| compound | space group | system | theory | ionisation energy [eV] |
|---|---|---|---|---|
| BaMgNiF6 | P-31c | (10-11) surface, ending in F over Ni and F, from the bulk band edges | HSE06 | 8.04 |
| LaOI | P4/nmm | (001) surface, ending in I over La, from the bulk band edges | r2SCAN+rVV10 | 6.78 |